cubic AlN (F-43m, No. 216), hafnium at the aluminum position (HfAl), Hf doping level: 6.25% by TPSSh (remark: doubtful) => M_tot per cell 0.000 Bohr magnetons, largest atomic spin magnetic moment 0.000 Bohr magnetons
rhombohedral YOCl, nitrogen at the oxygen position (NO), 1/8 substitution by LDA => M_tot per cell 1 Bohr magnetons, largest atomic spin magnetic moment 0.747 Bohr magnetons
trigonal InSbCl6 (P312, No. 149), neutral chlorine vacancy defect (VCl), 24-atom simulation cell by r²SCAN+D3(BJ)-ATM => M_tot per cell 1 Bohr magnetons, largest atomic spin magnetic moment 0.252 Bohr magnetons
tetragonal VN (I41md, No. 109), nickel at the vanadium position (Ni_V), 1/18 substitution by r²SCAN-L => M_tot per cell 0.938 Bohr magnetons, largest atomic spin magnetic moment 0.166 Bohr magnetons
tetragonal ordered Sr0.75Ca0.25F2 (I4/mmm, No. 139), bismuth at the calcium position (BiCa), 1/4 substitution by N12 => M_tot per cell 1.001 Bohr magnetons, largest atomic spin magnetic moment 0.439 Bohr magnetons
monoclinic Ag2SiS3 (P21/c, No. 14), manganese at the silver position (MnAg) (3-fold site), 1/8 substitution by GGA-PBEsol => M_tot per cell 4.083 Bohr magnetons, largest atomic spin magnetic moment 3.517 Bohr magnetons
La3LuO6 (R-3), neutral Lu interstitial, 40-atom cell by GGA-PBEsol => M_tot per cell 1 Bohr magnetons, largest atomic spin magnetic moment 0.028 Bohr magnetons
scheelite-type YVO4, iridium at the vanadium position (Ir_V), Ir doping level: 25% by LAK => M_tot per cell 2 Bohr magnetons, largest atomic spin magnetic moment 1.194 Bohr magnetons
rhombohedral Cs3RhF6 (R-3, No. 148), neutral fluorine vacancy defect (VF), 30-atom simulation cell by mBJ => M_tot per cell 1 Bohr magnetons, largest atomic spin magnetic moment 0.814 Bohr magnetons
Ag3CuIn4Te8 (P-4), Zr substituting for In (site 2 of 3), 1 in 8 by LDA (remark: doubtful: the moment doesn't fit the electron count, so bands are partly filled on this k-mesh) => M_tot per cell 0.867 Bohr magnetons, largest atomic spin magnetic moment 0.634 Bohr magnetons
MgV2HfO6 (R3), Ta substituting for Hf, 1 in 4 by GGA-PBEsol => M_tot per cell 17 Bohr magnetons, largest atomic spin magnetic moment 1.686 Bohr magnetons
rhombohedral Ba3W2O9 (R-3c, No. 167), iridium at the tungsten position (IrW), 1/4 substitution by GGA-PBEsol => M_tot per cell 3 Bohr magnetons
orthorhombic K2Ag2TiSe4 (C222, No. 21), neutral titanium vacancy defect (VTi), 36-atom simulation cell by r²SCAN (remark: doubtful: the moment doesn't fit the electron count, so bands are partly filled on this k-mesh) => M_tot per cell 3.561 Bohr magnetons, largest atomic spin magnetic moment 0.460 Bohr magnetons
Ba3NiSb2O9 (P-3m1), neutral Sb vacancy, 30-atom cell by r²SCAN+rVV10 (remark: doubtful: the run may have ended in a false, metastable or unconverged electronic or spin state) => M_tot per cell 5 Bohr magnetons, largest atomic spin magnetic moment 1.906 Bohr magnetons
cubic NaSrAs (F-43m, No. 216), neutral interstitial lithium atom (Li_i), 24-atom simulation cell by r²SCAN+D4 (remark: doubtful: the moment doesn't fit the electron count, so bands are partly filled on this k-mesh) => M_tot per cell 0.810 Bohr magnetons, largest atomic spin magnetic moment 0.020 Bohr magnetons
rhombohedral ZnGeN2 (R3m, No. 160), neutral germanium vacancy defect (VGe), 28-atom simulation cell by LAK (remark: doubtful) => M_tot per cell 2.071 Bohr magnetons
tetragonal KNa2NiO2 (I4/mmm, No. 139), manganese at the nickel position (MnNi), 1/5 substitution by HISS => M_tot per cell 8 Bohr magnetons, largest atomic spin magnetic moment 3.478 Bohr magnetons
cubic Mn2CoAl (F-43m, No. 216), antimony at the aluminum position (SbAl), Sb doping level: 25% by PBEsol+U (remark: doubtful: the cell isn't fully relaxed) => M_tot per cell 38.71 Bohr magnetons, largest atomic spin magnetic moment 4.230 Bohr magnetons
orthorhombic Gd2SnS5 (Pbam, No. 55), hafnium at the gadolinium position (HfGd), 1/8 substitution by TM (remark: doubtful) => M_tot per cell 48.99 Bohr magnetons, largest atomic spin magnetic moment 6.751 Bohr magnetons
hexagonal SnGe5 (P63mc, No. 186), arsenic at the germanium position (AsGe) (site 4 of 5), 1/40 substitution by r²SCAN+rVV10 (remark: doubtful) => M_tot per cell 0.000 Bohr magnetons, largest atomic spin magnetic moment 0.000 Bohr magnetons
monoclinic Mg2Cd2Se3Te (Cm, No. 8), copper at the cadmium position (CuCd) (next to 4 Se), 1/8 substitution by r²SCAN (remark: doubtful: the moment doesn't fit the electron count, so bands are partly filled on this k-mesh) => M_tot per cell 0.831 Bohr magnetons, largest atomic spin magnetic moment 0.294 Bohr magnetons
rhombohedral Sr3CoRuO6 (R-3c, No. 167), iron at the ruthenium position (FeRu), 1/4 substitution by vdW-DF-C09 (remark: doubtful: the moment doesn't fit the electron count, so bands are partly filled on this k-mesh) => M_tot per cell 17.71 Bohr magnetons, largest atomic spin magnetic moment 2.579 Bohr magnetons
monoclinic CaLa2Se4 (P2/m, No. 10), neutral selenium vacancy defect (VSe) (5-fold site), 28-atom simulation cell by r²SCAN (remark: doubtful: the moment doesn't fit the electron count, so bands are partly filled on this k-mesh) => M_tot per cell 1.768 Bohr magnetons, largest atomic spin magnetic moment 0.164 Bohr magnetons
triclinic CsCl2 (P-1, No. 2), neutral chlorine vacancy defect (VCl) (1-fold site), 30-atom simulation cell by LDA => M_tot per cell 1 Bohr magnetons, largest atomic spin magnetic moment 0.527 Bohr magnetons
HP2-SiS2, iron at the silicon position (FeSi) (site 2 of 3), 1/12 substitution by GGA-PBEsol => M_tot per cell 2 Bohr magnetons, largest atomic spin magnetic moment 1.475 Bohr magnetons
ilmenite-type ZnSiO3 (R-3), Fe substituting for Si, 1 in 8 by r²SCAN (remark: doubtful) => M_tot per cell 4 Bohr magnetons, largest atomic spin magnetic moment 3.376 Bohr magnetons
alpha-UO3 (P-3m1, No. 164), neutral interstitial hydrogen atom (H_i), 36-atom simulation cell by PBEsol+U => M_tot per cell 1 Bohr magnetons, largest atomic spin magnetic moment 0.632 Bohr magnetons
K2NiF4-type Ca2SiO4 (I4/mmm, No. 139), hydrogen at the oxygen position (HO) (next to 2 Si), 1/20 substitution by r²SCAN => M_tot per cell 1 Bohr magnetons, largest atomic spin magnetic moment 0.107 Bohr magnetons
tetragonal Ti2Rh (I4/mmm, No. 139), manganese at the titanium position (MnTi), 1/18 substitution by HSEsol (remark: doubtful) => M_tot per cell 2.789 Bohr magnetons
trigonal MgCd4ZnTe6 (P3m1, No. 156), antimony at the tellurium position (SbTe) (site 5 of 6), Sb doping level: 4.17% by GGA-PBEsol (remark: doubtful: the moment doesn't fit the electron count, so bands are partly filled on this k-mesh) => M_tot per cell 0.556 Bohr magnetons, largest atomic spin magnetic moment 0.128 Bohr magnetons
orthorhombic MgSeO4 (Pnma, No. 62), gold at the magnesium position (AuMg), 1/8 substitution by GGA-PBEsol => M_tot per cell 1 Bohr magnetons, largest atomic spin magnetic moment 0.508 Bohr magnetons
Li2TiF6 (P-31m), O substituting for F, 5.56% O by PBEsol+SOC => M_tot per cell 1 Bohr magnetons, largest atomic spin magnetic moment 0.710 Bohr magnetons, magnitude of the largest atomic orbital magnetic moment 0.005 Bohr magnetons